Calculated properties

The (10-11) surface of Au2AgZn4 [R-3m] (7.4 Å film) was studied in DFT-r2SCAN, where its average nearest-neighbor distance ⟨dNN⟩ equals 2.580 Å, its distance between the top and bottom atomic planes of the slab equals 6.711 Å and its minimum interatomic distance equals 2.568 Å.
Within DFT-HSE06, a (010) slab of Mg3SSe2 [Cc, monoclinic] (thickness t = 18.6 Å) is found to have an average nearest-neighbor distance ⟨dNN⟩ of 2.467 Å, a distance between the top and bottom atomic planes of the slab of 16.85 Å and a minimum interatomic distance of 2.359 Å.
Within DFT-PBEsol, a (111) film of VPd3 (about 11 Å thick, with Ni for the outermost Pd) is found to have an average nearest-neighbor distance ⟨dNN⟩ of 2.498 Å, a z_max − z_min of the atomic positions of 8.487 Å and a nearest-neighbour separation between a substitutional atom and the host film of 2.318 Å.
Within DFT-r2SCAN, a (001) slab of Fe2GeO5 [Cmcm, orthorhombic] (thickness t = 14.2 Å) is found to have an average nearest-neighbor distance ⟨dNN⟩ of 1.867 Å, a distance between the top and bottom atomic planes of the slab of 12.56 Å and a minimum interatomic distance of 1.736 Å.
Within DFT-HSE06, a (11-20) slab of MgPb2SSe2 [P3m1, trigonal] (thickness t = 6.1 Å) is found to have an average nearest-neighbor distance ⟨dNN⟩ of 2.642 Å, a distance between the top and bottom atomic planes of the slab of 4.407 Å and a minimum interatomic distance of 2.444 Å.
A (100) slab of Pb4S3Se [P21/m, monoclinic] (thickness t = 7.9 Å) was studied in DFT-HSE06, where its average nearest-neighbor distance ⟨dNN⟩ equals 2.733 Å, its distance between the top and bottom atomic planes of the slab equals 7.119 Å and its minimum interatomic distance equals 2.711 Å.
A (11-20) slab of Ge3SeTe2 [P3m1, trigonal] (thickness t = 10.2 Å) was studied in DFT-r2SCAN, where its average nearest-neighbor distance ⟨dNN⟩ equals 2.610 Å, its distance between the top and bottom atomic planes of the slab equals 8.375 Å and its minimum interatomic distance equals 2.386 Å.
The (100) surface of Ag2Sn [I4/mmm] (9.1 Å film) was studied in DFT-r2SCAN, where its average nearest-neighbor distance ⟨dNN⟩ equals 2.863 Å, its distance between the top and bottom atomic planes of the slab equals 7.289 Å and its minimum interatomic distance equals 2.837 Å.
Within DFT-PBEsol, a (101) slab of Fe2PtAl3 [P4/mmm, tetragonal] (thickness t = 11.0 Å) is found to have an average nearest-neighbor distance ⟨dNN⟩ of 2.451 Å, a distance between the top and bottom atomic planes of the slab of 10.12 Å and a minimum interatomic distance of 2.367 Å.
Within DFT-r2SCAN, a (11-20) slab of BaLaAu4 [P6/mmm, hexagonal] (thickness t = 4.8 Å) is found to have an average nearest-neighbor distance ⟨dNN⟩ of 3.064 Å, a distance between the top and bottom atomic planes of the slab of 2.910 Å and a minimum interatomic distance of 2.976 Å.
The (001) surface of Ca3Pd2As4 [C2/m] (16.1 Å film) was studied in DFT-r2SCAN, where its average nearest-neighbor distance ⟨dNN⟩ equals 2.630 Å, its distance between the top and bottom atomic planes of the slab equals 14.23 Å and its minimum interatomic distance equals 2.383 Å.
Within DFT-r2SCAN, a (100) slab of Sn5As4P [I4/mmm, tetragonal] (thickness t = 4.0 Å) is found to have an average nearest-neighbor distance ⟨dNN⟩ of 2.694 Å, a distance between the top and bottom atomic planes of the slab of 3.966 Å and a minimum interatomic distance of 2.572 Å.
A (10-11)-oriented slab of Pt2Sn5 (t ≈ 8 Å, outermost Sn atoms replaced with Ge) was studied in DFT-PBEsol, where its average nearest-neighbor distance ⟨dNN⟩ equals 2.713 Å, its z_max − z_min of the atomic positions equals 6.141 Å and its nearest-neighbour separation between a substitutional atom and the host film equals 2.683 Å.
The (110) surface of MgWRh2 [P4/mmm] (8.1 Å film) was studied in DFT-r2SCAN, where its average nearest-neighbor distance ⟨dNN⟩ equals 2.610 Å, its distance between the top and bottom atomic planes of the slab equals 6.721 Å and its minimum interatomic distance equals 2.515 Å.
A (100) slab of Pt2CuIn [I4/mmm, tetragonal] (thickness t = 8.1 Å) was studied in DFT-r2SCAN, where its average nearest-neighbor distance ⟨dNN⟩ equals 2.689 Å, its distance between the top and bottom atomic planes of the slab equals 6.625 Å and its minimum interatomic distance equals 2.636 Å.
Within DFT-r2SCAN, a (100) slab of ZrNbGa [I4/mmm, tetragonal] (thickness t = 3.8 Å) is found to have an average nearest-neighbor distance ⟨dNN⟩ of 2.687 Å, a distance between the top and bottom atomic planes of the slab of 2.539 Å and a minimum interatomic distance of 2.637 Å.
Within DFT-r2SCAN, a (001) slab of Ag7Cu2 [P-1, triclinic] (thickness t = 12.0 Å) is found to have an average nearest-neighbor distance ⟨dNN⟩ of 2.647 Å, a distance between the top and bottom atomic planes of the slab of 10.72 Å and a minimum interatomic distance of 2.556 Å.
A (100) slab of MgMnP [P4/nmm, tetragonal] (thickness t = 3.7 Å) was studied in DFT-r2SCAN, where its average nearest-neighbor distance ⟨dNN⟩ equals 2.457 Å, its distance between the top and bottom atomic planes of the slab equals 2.334 Å and its minimum interatomic distance equals 2.400 Å.
A (110)-oriented slab of Au8Sb (t ≈ 13 Å, outermost Au atoms replaced with Ag) was studied in DFT-PBEsol, where its average nearest-neighbor distance ⟨dNN⟩ equals 2.874 Å, its z_max − z_min of the atomic positions equals 10.39 Å and its nearest-neighbour separation between a substitutional atom and the host film equals 2.851 Å.
A (110) slab of orthorhombic iridium monosilicide (thickness t = 8.4 Å) was studied in DFT-r2SCAN, where its average nearest-neighbor distance ⟨dNN⟩ equals 2.355 Å, its distance between the top and bottom atomic planes of the slab equals 7.626 Å and its minimum interatomic distance equals 2.311 Å.
A free-standing 2D crystal of SbSeCl [P3m1, trigonal] (2 layers thick) was studied in r2SCAN+D3(BJ), where its average nearest-neighbor distance ⟨dNN⟩ equals 2.803 Å, its z_max − z_min of the atomic positions equals 9.438 Å and its mean interlayer spacing ⟨d⟩ equals 6.190 Å.
YbPd2 [Fd-3m, cubic] was studied in DFT-r2SCAN (remark: doubtful: two programs disagree under PBEsol), where its average nearest-neighbor distance ⟨dNN⟩ equals 2.830 Å, its lattice parameter a equals 7.569 Å and its average distance from Pd to its 6 nearest neighbors equals 2.676 Å.
A (100) film of Sc4FeCo3 (about 9 Å thick ({110} on the underlying cubic axes), with Ni for the outermost Co) was studied in DFT-PBEsol, where its average nearest-neighbor distance ⟨dNN⟩ equals 2.575 Å, its z_max − z_min of the atomic positions equals 6.647 Å and its nearest-neighbour separation between a substitutional atom and the host film equals 2.520 Å.
A (100)-oriented slab of Co3PtNi2 (slab thickness of about 11 Å, indexed in the ordered cell, Ni atoms nearest the surface replaced with Cu) was studied in DFT-PBEsol, where its average nearest-neighbor distance ⟨dNN⟩ equals 2.424 Å, its z_max − z_min of the atomic positions equals 10.02 Å and its nearest-neighbour separation between a substitutional atom and the host film equals 2.424 Å.
Within DFT-r2SCAN, a (100) slab of Pd2PtGe2 [Cmc21, orthorhombic] (thickness t = 5.7 Å) is found to have an average nearest-neighbor distance ⟨dNN⟩ of 2.435 Å, a distance between the top and bottom atomic planes of the slab of 4.103 Å and a minimum interatomic distance of 2.411 Å.
A (10-10) slab of ScAgGe [P-62m, hexagonal] (thickness t = 19.7 Å) was studied in DFT-r2SCAN, where its average nearest-neighbor distance ⟨dNN⟩ equals 2.692 Å, its distance between the top and bottom atomic planes of the slab equals 18.16 Å and its minimum interatomic distance equals 2.597 Å.
A (110) slab of Heusler MnFe2Al [Fm-3m, cubic] (thickness t = 4.0 Å) was studied in DFT-PBEsol (remark: not the ground state), where its average nearest-neighbor distance ⟨dNN⟩ equals 2.306 Å, its distance between the top and bottom atomic planes of the slab equals 2.620 Å and its minimum interatomic distance equals 2.229 Å.
Within DFT-r2SCAN, a (11-20) slab of CaLaRh4In2 [P-6m2, hexagonal] (thickness t = 6.8 Å) is found to have an average nearest-neighbor distance ⟨dNN⟩ of 2.669 Å, a distance between the top and bottom atomic planes of the slab of 5.169 Å and a minimum interatomic distance of 2.540 Å.
A (11-20) slab of FeCoNi3 [R3m, rhombohedral] (thickness t = 8.6 Å) was studied in DFT-PBEsol, where its average nearest-neighbor distance ⟨dNN⟩ equals 2.382 Å, its distance between the top and bottom atomic planes of the slab equals 7.385 Å and its minimum interatomic distance equals 2.316 Å.
Within DFT-r2SCAN, a (11-20) slab of Ti2Ni3Cu [P-3m1, trigonal] (thickness t = 4.1 Å) is found to have an average nearest-neighbor distance ⟨dNN⟩ of 2.350 Å, a distance between the top and bottom atomic planes of the slab of 2.109 Å and a minimum interatomic distance of 2.300 Å.
Within DFT-PBEsol, a (110)-oriented slab of Sr4Mg3Ag (slab thickness of about 11 Å, indexed in the ordered cell, Sr atoms nearest the surface replaced with Ca) is found to have an average nearest-neighbor distance ⟨dNN⟩ of 3.286 Å, a z_max − z_min of the atomic positions of 8.520 Å and a nearest-neighbour separation between a substitutional atom and the host film of 3.293 Å.
A (11-20) slab of Ba2Au2SnAs [P-6m2, hexagonal] (thickness t = 6.9 Å) was studied in DFT-r2SCAN, where its average nearest-neighbor distance ⟨dNN⟩ equals 2.845 Å, its distance between the top and bottom atomic planes of the slab equals 5.090 Å and its minimum interatomic distance equals 2.515 Å.